First-principles data

monoclinic Be₂Ge₂PAs₃ in C2, germanium-site lead, substitution level 1/8 / r²SCAN+rVV10 / energy of substitution 1.0 eV
monoclinic TaMoSiC₃ in Cm / BEEF-vdW / V/N 13 A^3/atom
monoclinic ordered AlAs₀.₆Sb₀.₄ in Cm, (010) surface plane, 8.3 Å thick film / MS0 / electron affinity (EA) 4.1 eV
rhombohedral Ge₃C in R-3m, (11-20) surface plane, 3.6 Å thick film / HSE06 (remark: doubtful: it includes the strain energy of another functional's geometry) / specific surface energy 0.6 J/m2
Ta3Mo in Immm, neutral Mo vacancy, 36-atom cell, Ta-rich / MACE-MPA-0 (machine-learned potential) / ΔEf 2.8 eV
monoclinic GaAl₂Te₃ in C2/m / PBEsol+D3(BJ) (remark: doubtful) / electron effective mass m* 0.30 m_0
hexagonal ZrFeSb in P6₃mc, (10-10) surface plane, 11.2 Å thick film / PBEsol+DMFT / largest local d moment surviving at long times in the paramagnet 2.639 μB / maximum short-time (τ = 0) d-shell moment 2.774 μB
NaCl-type NpTe, (110) surface plane, 6.5 Å thick film / r²SCAN+SOC / DOS within ~0.2 eV of EF 0.882 states/eV per atom / maximum local spin moment 4.174 μB / maximum magnitude of the site-projected orbital moment 1.581 μB
BaCo2N2, (101) film, about 8 Å thick (on the ordered crystal's own axes), with Cu for the outermost Co / WC / magnetization M 0.1 Bohr magnetons per atom
monoclinic Ni₇Li₄Cu in Pm / MACE-MPA-0 (machine-learned potential) / bulk modulus B0 91 GPa
TlOCl, chlorine-site bromine in a sheet, substitution level 1/8 / HSE06 (remark: doubtful) / ionization energy 8.3 eV
hexagonal NpCl₃ in P6₃/m, (0001) surface plane, 8.4 Å thick film / HSEsol / ionization energy 6.1 eV
In4GaN5 in I-4, C substituting for N (next to 4 In), 1 in 15 / HSE06 / calculated energy gap between occupied and unoccupied states 0.000 eV / net μ_spin per cell 1 μB / maximum local spin moment 0.249 μB
rock-salt PuBi, plutonium-site yttrium, substitution level 1/16 / PET-OMat-S (machine-learned potential) / energy of substitution -1.0 eV
hexagonal SnZnSeTe in P6₃mc, atomically thin sheet, 2 ML / HSE06 / calculated minimum direct energy gap 1.552 eV
rhombohedral RbCl in R3m, rubidium-site cesium (site 1 of 2), substitution level 1/14 / PET-OMat-S (machine-learned potential) / energy of substitution 0.0 eV